| Compound | Symmetry | System | Theory | Work function [eV] |
|---|---|---|---|---|
| Sc2SeS | R-3m | (10-14) surface | LDA | 3.2 |
| TaPt3 | Pmmn | (001) surface plane | r²SCAN | 5.2 |
| Cr3Si4 | I4/mmm | (112) surface plane, ISPIN = 1 | r²SCAN | 4.2 |
| Pt2In3 | P-3m1 | (11-20) surface | r²SCAN | 4.6 |